DFT results

r2SCAN run on iridium niobium germanide Ir2NbGe2 (space group I4/mmm), lattice parameters set to Co2NbGe2 values finished: mean distance to the nearest neighbour = 2.374 Å, mean distance from the Ir site to its 4 nearest neighbours = 2.331 Å
r2SCAN run on silver aluminum gallium sulfide Ag4AlGa3S8 (space group C2) finished: energy of formation = -0.71 eV/atom